Task: estimate the vdW-DF-cx result for Zr2O (P-3m1).
Answer: average volume per atom 15.9 Å^3/atom

Task: estimate the SOGGA result for Ta5Mn4Ir (P4/mmm) (remark: doubtful: the average over energy may be far from the value at the Fermi level itself, and can even change the other way).
Answer: density of electronic states g(E) within roughly 0.2 eV on either side of the Fermi level 0.680 states/eV per atom